We ran PBEsol on HSE06 geometries on the P-Mn pair (PN–MnGa) in wurtzite gallium mononitride (charge +1, spin 3/2, about Cs symmetry, nucleus: Ga with 3 N at 1.92 to 1.93 Å and 1 P at 2.25 Å, 3.72 Å from the atom with the most spin, mean of 2 alike) and found that its CQ(⁶⁹Ga) is 11.3 MHz and its Voronoi spin population of the atom is 0.014 electrons.